First-principles data

We ran ωB97X-D3(BJ) on gaseous LuH2⁺ (singlet, cation of: lutetium dihydride) and found that its Lu-H distance (center to ligand) is 1.849 Å and its H-Lu-H angle is 108 degrees.